{"formula": "Cd5Zn5S2Se8", "sg": "Cm", "xc": "PET-MAD-S 1.6 (machine-learned potential)", "bulk modulus [GPa]": 56}
{"formula": "ScNi3", "sg": "Pm-3m", "xc": "PET-OMat-S (machine-learned potential)", "bulk modulus [GPa]": 146}